First-principles data

Q: What does HSE06 give for AgCu2PTe4 in I-42m?
A: The calculated smallest direct gap is 0.807 eV and the hole mass (harmonic mean over directions) is 0.187 m_e.

Q: What does v2-sregTM give for HgCd5S4Te2 in R3?
A: The hole mass (harmonic mean over directions) is 0.242 m_e.

Task: estimate the HSE06 result for Co2C in Pnnm.
Answer: calculated band gap 0.0 eV

Q: What does HSE06 give for Sn3NO4F3 in R3 (P = 10 GPa)?
A: The lowest optical phonon at the zone centre (negative if imaginary) is 58.89 cm⁻¹.

Q: What does HISS give for BaAg2SiS3Se in P1 (remark: doubtful; without LO-TO splitting)?
A: The highest zone-center phonon frequency is 540 cm⁻¹.

Task: estimate the PBEsol result for titanium monoselenide (TiSe) in P63/mmc (-0.5% [0001] uniaxial strain).
Answer: density of states within about 0.2 eV of the Fermi level 0.572 states/eV per atom, mean Fermi velocity 2.472 10⁵ m/s, energy relative to the unstrained cell 0.346 meV/atom and uniaxial stress, positive in tension -1.011 GPa

Task: estimate the MACE-MPA-0 (machine-learned potential) result for barium lutetium sulfide (BaLu2S4) in Fd-3m.
Answer: elastic constant C11 45.00 GPa, elastic constant C12 50.96 GPa and elastic constant C44 11.97 GPa

Q: What does HSE06+BSE give for magnesium telluride (MgTe) in R-3m (+2% [11-20] uniaxial strain)?
A: The refractive index at 589 nm with excitons is 2.640.